| compound | space group | functional | result |
|---|---|---|---|
| C6H12MnN8O2 | C2/c | r²SCAN+rVV10 | b-axis hole effective mass 1.7 m_0; c-axis hole mass mh,c 22 m_0 |
| Hf5CN4 | R-3m | DFT-r2SCAN | absorptive part of the interband relative permittivity at 0.5 eV 56; absorptive part of the interband relative permittivity at 0.75 eV 14; absorptive part of the interband relative permittivity at 1 eV 5.2; absorptive part of the interband relative permittivity at 1.25 eV 2.7; absorptive part of the interband relative permittivity at 1.5 eV 1.7; absorptive part of the interband relative permittivity at 2 eV 1.0 |